Simulation summary

Within optB88-vdW//r2SCAN+rVV10, the reaction [C3H7O]* + HfCl4 → Cl* + [C3H7O]HfCl3 at a full inhibitor layer of isopropanol (bound by iPrOH → C3H7O* + ½ H2; 3.8 per nm²) on Ru (0001), bare (surface cell area 1.57 nm²) (remark: not checked against measurements; the separated products may be too high) is found to have a ΔE_rxn (separated reactants → separated products) of -0.29 eV.
The reaction O-SiHCl2* + H → O-SiCl2* + H2 (hydrogen abstraction by a radical; following O-H* + SiHCl3 → O-SiHCl2* + HCl; the grafted Si is bonded to one O of the surface) on α-cristobalite SiO2(101) with 4.9 single silanols per nm² (1.63 nm² cell) was studied in HSE06-D3(BJ)//r2SCAN+rVV10 (remark: not checked against measurements), where its ΔE_rxn (separated reactants → separated products) equals -0.49 eV, its reaction energy ΔEr before product desorption, referenced to the separated reactants equals -0.58 eV and its energy change on desorption of the product molecule (adsorbed → gas) equals 0.09 eV.
the reaction CoCl2* + H* → CoCl* + HCl* on Si-terminated CoSi2(111) was studied in rev-vdW-DF2 (remark: this method puts whole depositions too far uphill), where its ΔE_rxn (species adsorbed separately) equals 1.02 eV.
Within RPBE//rev-vdW-DF2, the elementary step SiF3N(CH3)2* → N(CH3)2* + SiF3* on CoSi(100) with mixed Co/Si termination (remark: not checked against measurements) is found to have a ΔE_rxn (species adsorbed separately) of -0.72 eV.
the reaction cyclo[C(C)CHCHCHCH]* → CHCHCHC(C)CH* on Ni-terminated δ-Ni2Si(100) (axes b < a < c) was studied in r2SCAN+rVV10//rev-vdW-DF2 (remark: not checked against measurements), where its ΔE_rxn (species adsorbed separately) equals 0.78 eV.
the formation of MoF6* and NH* from Mo(NH)F6* on the Mo/N-terminated (001) facet of β-phase Mo2N was studied in rev-vdW-DF2 (remark: this method puts whole depositions too far uphill), where its ΔE_rxn (species adsorbed separately) equals -1.09 eV.
Within RPBE//rev-vdW-DF2, the reaction CH2CCH* + O* → CHCCH* + OH* on Mo(110) (remark: not checked against measurements) is found to have a ΔE_rxn (species adsorbed separately) of 0.94 eV.
The reaction Mo(MeCp)(CO)2(NO) → Mo(MeCp)(CO)(NO)* + CO (Mo(MeCp)(CO)2(NO) = dicarbonyl(methylcyclopentadienyl)(nitrosyl)molybdenum) on amorphous Si3N4 film surface with NH2 and NH site densities of 4.3 and 4.3 nm⁻², respectively (surface cell area 1.16 nm²) was studied in r2SCAN+rVV10 (remark: not checked against measurements; its edge-sharing tetrahedra may be unusually reactive; one patch of a glass that a learned potential made; the slab has a lower form), where its reaction energy before product desorption, relative to the separated reactants equals 0.04 eV, its ΔE_rxn (separated reactants → separated products) equals 0.24 eV and its energy cost of desorbing the volatile by-product equals 0.20 eV.